## H2 Li1 N1 (space group P42/ncm, No. 138)
PBE+D3 results
remark: doubtful: it includes the strain energy of another functional's geometry
energy per atom referenced to the I-4 structure: 19.11 meV/atom